Computed values

Ba2MnPuSe5 in Cmc21
functional: r²SCAN+rVV10
states at the Fermi level per eV per atom of its element (Ba 5d): 0.017
states at the Fermi level per eV per atom of its element (Mn 3d): 0.067
states at the Fermi level per eV per atom of its element (Pu 6d): 0.013
states at the Fermi level per eV per atom of its element (Pu 5f): 1.10
states at the Fermi level per eV per atom of its element (Se 4p): 0.084

ThCuPO in P4/nmm
functional: r2SCAN meta-GGA
interband ε2 (0.5 eV): 6.2
interband ε2 (0.75 eV): 4.5
interband ε2 (1 eV): 3.5
interband ε2 (1.25 eV): 2.9
interband ε2 (1.5 eV): 2.5
interband ε2 (2 eV): 10

phosphammite ((NH₄)₂HPO₄)
functional: r²SCAN+rVV10
elastic constant (C46): -1.1 GPa

Fr3PuO4(OH)2·3H2O in C2/c
functional: r²SCAN+U
net magnetic moment: 0.05 μB per atom

HfCrGe in P6̄2m
functional: r2SCAN meta-GGA
volume: 16.4 Å³ per atom

Sc₂ZrRh₃ in Cmmm
functional: r2SCAN meta-GGA
nearest neighbours (Zr–Rh): 2.78 Å
nearest neighbours (Sc–Rh): 2.80 Å

Rb₂PtF₄ in P4/mmm
functional: r2SCAN meta-GGA
nearest neighbours (Pt–F): 1.99 Å
nearest neighbours (Rb–F): 2.91 Å

AgPdF₆ in Cc
functional: r2SCAN meta-GGA
Curie temperature: 24 K
mean field temperature: 31 K
Curie Weiss temperature: 31 K
magnon bandwidth: 25 meV
spin wave stiffness: 79 meV Å²
exchange stiffness: 0.30 pJ/m

Zr₃RhPt₂In₂Al in Amm2
functional: r2SCAN meta-GGA
volume: 18.8 Å³ per atom

TiAgAl in Cmcm
functional: r2SCAN meta-GGA
colour CIELAB (L*): 80
colour CIELAB (a*): -2
colour CIELAB (b*): 2
colour CIELAB (C*): 2

LaRh4Cu in P-6m2
functional: r2SCAN meta-GGA
quadrupole coupling size (Cu): 17.7 MHz
highest NQR line (Cu): 8.83 MHz

Sc₂Mg₂Ag₂AuZn in P4̄m2
functional: r2SCAN meta-GGA
electrons per atom (filled shells, Sc 3d): 2.2
band centre from the Fermi level (filled shells, Sc 3d): -1.78 eV
electrons per atom (filled shells, Ag 4d): 9.8
band centre from the Fermi level (filled shells, Ag 4d): -5.34 eV
electrons per atom (filled shells, Au 5d): 9.7
band centre from the Fermi level (filled shells, Au 5d): -5.07 eV

Ra₃Am₂O₅Te in Pmmm
functional: r2SCAN meta-GGA
mean electron effective mass: 4.80 electron masses

Ta₂CN in P4/mmm
functional: r2SCAN meta-GGA
elastic constant (C11): 577 GPa
elastic constant (C12): 314 GPa
elastic constant (C13): 150 GPa
elastic constant (C33): 743 GPa
elastic constant (C44): 140 GPa
elastic constant (C66): 310 GPa

Ba₂AuZn₆Ga in C2/m
functional: r2SCAN meta-GGA
field gradient Vzz (Ba): -6.62 ×10²¹ V/m²
field gradient's asymmetry (Ba): 0.37
quadrupole coupling size (Ba): 37.8 MHz
highest NQR line (Ba): 19.3 MHz
field gradient Vzz (Ga): 1.80 ×10²¹ V/m²
field gradient's asymmetry (Ga): 0.94

La₅NiGe₂ in Pbam
functional: r2SCAN meta-GGA
interband ε2 (3 eV): 14
interband ε2 (5 eV): 7.5

MgRh₅Zn₆ in Immm
functional: r2SCAN meta-GGA
field gradient Vzz (Mg): 0.95 ×10²¹ V/m²
field gradient's asymmetry (Mg): 0.69
quadrupole coupling size (Mg): 4.56 MHz
highest NQR line (Mg): 1.27 MHz

C₆H₃CsN₂O₆ in P1̄
functional: HSE06 hybrid DFT
theoretical least direct gap: 2.42 eV
theoretical band gap with spin-orbit coupling: 2.31 eV

YAlWO6 in P-31c
functional: r2SCAN meta-GGA
mean Bader basin volume (Y): 12.8 Å³
mean Bader basin volume (Al): 3.1 Å³
mean Bader basin volume (W): 8.5 Å³
mean Bader basin volume (O): 13.6 Å³

BaMn2Ga9 in P6/mmm
functional: r2SCAN meta-GGA
interband ε2 (0.5 eV): 68
interband ε2 (0.75 eV): 46
interband ε2 (1 eV): 43
interband ε2 (1.25 eV): 37
interband ε2 (1.5 eV): 30
interband ε2 (2 eV): 26

YMg2Au4Al in R-3m
functional: r2SCAN meta-GGA
bulk modulus: 95 GPa

La₃RuGe₂ in Pnma
functional: r2SCAN meta-GGA
formation energy: -0.78 eV per atom

Ba3RhAu in P21/m
functional: r2SCAN meta-GGA
remark: metallic, and in good metals electrons carry most of the heat
bulk over shear modulus: 2.32
longitudinal sound speed: 2.13 km/s
transverse sound speed: 1.11 km/s
mean sound speed: 1.24 km/s
Debye temperature: 111 K
minimum lattice thermal conductivity: 0.22 W/(m K)

Li₄RhAgSn₂ in P4̄m2
functional: r2SCAN meta-GGA
volume: 16.4 Å³ per atom